Simulation summary

Calculations on CuF3 in P6322 (-1% biaxial strain in the (10-10) plane) with PBEsol yield a volume of 10.6 Å³ per atom.
With r²SCAN+rVV10, we obtain for Na$_{2}$PbGeTeSe$_{3}$ in Cm a formation energy of -0.76 eV per atom.
Calculations on AgPbBr$_{3}$ in Pm ((001) biaxial strain, ε = +1.2%) with r2SCAN yield a volume of 37.2 Å³ per atom.
Calculations on ordered Cs$_{0.25}$Rb$_{0.25}$Li$_{0.5}$Br in Amm2 with MS1 (remark: doubtful) yield a hole mass (harmonic mean over directions) of 1.842 m_e.
Calculations on V2PdN in P63/mmc with PBEsol yield a phonon-limited resistivity at 300 K of 17.2 μΩ cm.
With PET-MAD-S 1.6 (machine-learned potential), we obtain for Mo$_{7}$Ir in Pm$\bar{3}$ a lowest optical phonon at the zone centre (negative if imaginary) of 109.2 cm⁻¹.
With PBEsol, we obtain for MgCd$_{2}$ZnSO$_{3}$ in Pm (+1.6% axial strain in the [010] direction) a theoretical band gap of 0.53 eV.
Calculations on bcc Mo (-3% axial strain in the [001] direction) with HSE06 yield a density of states within about 0.2 eV of the Fermi level of 0.450 states/eV per atom and a mean Fermi velocity of 9.770 10⁵ m/s.
Calculations on SrZnAg in P$\bar{6}$m2 with PBEsol yield a formation energy of -0.24 eV per atom.
With PBEsol+DMFT, we obtain for IrRuGe in P$\bar{6}$2m a theoretical band gap of 0.00 eV.
Calculations on WSTe in R3m ((0001) biaxial strain, ε = -1.5%) with PBEsol on HSE06 bands + SOC yield an electron mobility at 300 K (mean over directions) of 372.4 cm²/(V s), an electron mobility at 300 K (in the strained plane, on average) of 396.7 cm²/(V s), an electron mobility at 300 K (normal to the strained plane) of 323.8 cm²/(V s), a hole mobility at 300 K (mean over directions) of 139.2 cm²/(V s), a hole mobility at 300 K (in the strained plane, on average) of 163.2 cm²/(V s) and a hole mobility at 300 K (normal to the strained plane) of 91.26 cm²/(V s).
Calculations on Ga2AlN2P in Imm2 (+0.8% biaxial strain in the (001) plane) with PBEsol yield a volume of 13.8 Å³ per atom.
Calculations on KSnH in Ama2 with revTPSS yield a hole mass (harmonic mean over directions) of 0.418 m_e.
With PBEsol, we obtain for Rb$_{2}$HgGeSe$_{4}$ in I$\bar{4}$2m ((100) biaxial strain, ε = -1.5%) an energy relative to the unstrained cell of 2.280 meV/atom and a mean in-plane stress, positive in tension of -0.859 GPa.
With r2SCAN, we obtain for ZrRhNiCu in Pmmm a density of states within about 0.2 eV of the Fermi level of 0.306 states/eV per atom and a mean Fermi velocity of 2.961 10⁵ m/s.
With PBE0, we obtain for ordered GaAs$_{0.8}$Sb$_{0.2}$ in R3m a theoretical band gap of 1.05 eV.